Simulation summary

| compound | symmetry | case | functional | remark | result |
|---|---|---|---|---|---|
| Na4Pt7Tl2 | R-3m | no spin | r2SCAN | - | volume 18.5 Å³ per atom |
| TmPtCu3In | R3m, No. 160 | - | r2SCAN | 4f moments left out | net spin moment 0.00 Bohr magnetons per atom |
| TlNbSe2 | P-6m2 | - | r2SCAN+rVV10 | - | ρ 8.35 g cm⁻³; ΔE vs. competing phases -61 meV per atom; cohesive energy 4.50 eV/atom; density of states at the Fermi level 0.25 per eV per atom |
| BaOsNbO6 | P312, No. 149 | - | HSE06 | - | calculated min. direct gap 2.74 eV |
| Fe3CrO6 | R-3, No. 148 | transition: Curie | r2SCAN linear response, mean field | - | MFA Curie temperature from linear-response Jij 1108 K |
| MgAu2Ga | Fm-3m, No. 225 | - | PBE | - | calculated band gap 0.00 eV |
| Li6CaHfO6 | R3, No. 146 | - | r2SCAN | - | calculated band gap 5.61 eV |
| CmAu2Ge2 | P21/m | - | r2SCAN | - | bulk modulus 100 GPa |
| Y2B3C2 | Cmmm, No. 65 | - | PBE | - | ρ 4.59 g cm⁻³; ΔE vs. competing phases 5 meV per atom; cohesive energy 6.64 eV/atom; density of states at the Fermi level 0.32 per eV per atom |
| SrGe4N6 | Cm, No. 8 | - | r2SCAN | - | net spin moment 0.00 Bohr magnetons per atom |
| CaHf(BO3)2 | P63/m, No. 176 | - | r2SCAN | - | enthalpy of formation -3.18 eV/atom |
| KOs(PO4)2 | C2/m, No. 12 | - | r2SCAN | - | calculated min. direct gap 1.14 eV |